First-principles data

[transition-state theory on HSE06-D3(BJ)//r2SCAN+rVV10] methylated a-SiO2 slab modeling SiOCH, bearing 2.8 Si-CH3 groups and 1.4 OH groups per nm², bis(ethylcyclopentadienyl)ruthenium adsorbed on a full inhibitor layer of 1,3-diisopropylimidazol-2-ylidene (bound by IiPr + H* → C9H17N2*; 0.7 per nm²), in-plane cell area 1.45 nm² (remark: not checked against measurements; one patch of a glass that a learned potential made; the slab may have a lower form; with estimated vibrations): activation energy for molecular desorption from the Arrhenius equation at 250 °C = 0.78 eV, common logarithm of k_des in s⁻¹ for the molecularly adsorbed species leaving intact at 150 °C = 8.9, common logarithm of k_des in s⁻¹ for the molecularly adsorbed species leaving intact at 250 °C = 10.7, common logarithm of k_des in s⁻¹ for the molecularly adsorbed species leaving intact at 350 °C = 11.9